tetragonal NiNb (P4/nmm, #129) by MS-PBEl → mean atomic volume 14.3 Å3/atom
tetragonal K3O4Br (I4/mmm, #139) by HSE06 → mean atomic volume 23.1 Å3/atom
hexagonal Y2CN2O2 (P63/mmc, #194), uniaxial strain ∥ [0001]: +2.25% by r²SCAN → mean atomic volume 14.0 Å3/atom
4H-tin disulfide (P63mc, #186), pressure: 6 GPa by rev-vdW-DF2 → mean atomic volume 20.3 Å3/atom
In3GaAlAs5 (R3m) by r²SCAN → mean atomic volume 26.2 Å3/atom
PtCu2 (I4/mmm) by r²SCAN → mean atomic volume 12.7 Å3/atom
trigonal GeSi2 (P-3m1, #164), pressure: 1 GPa by PBEsol → mean atomic volume 20.6 Å3/atom
tetragonal AlMnRh2 (P4/mmm, #123) by HSE06 → mean atomic volume 13.7 Å3/atom